{"formula": "m-hafnium oxide", "case": "Y replacing Hf neighboring Sn replacing Hf, charge +1, spin 1, about C1 symmetry, nucleus: O with 3 Hf at 2.05 to 2.21 Å, 2.59 Å from the atom with the most spin", "xc": "DD-PBE0 on HSE06 geometries", "isotropic hyperfine parameter a for ¹⁷O [MHz]": -8.41, "anisotropic ¹⁷O hyperfine coupling constant b (A∥ = a + 2b) [MHz]": -8.88, "CQ(¹⁷O) [MHz]": -2.39, "atomic spin population (Voronoi partitioning) [electrons]": 0.104}
{"formula": "alpha-Al2O3", "sg": "R-3c", "case": "interstitial Ni, charge +2, spin 1, about S6 symmetry, nucleus: O with 4 Al at 1.85 to 1.99 Å, 4.62 Å from the atom with the most spin, mean of 6 alike", "xc": "HSE06", "isotropic hyperfine parameter a for ¹⁷O [MHz]": -0.61, "anisotropic ¹⁷O hyperfine coupling constant b (A∥ = a + 2b) [MHz]": -0.25, "CQ(¹⁷O) [MHz]": 2.42, "quadrupolar asymmetry parameter ηQ": 0.54, "atomic spin population (Voronoi partitioning) [electrons]": 0.002, "net p-electron spin within the atom's projector augmented-wave sphere [electrons]": 0.001}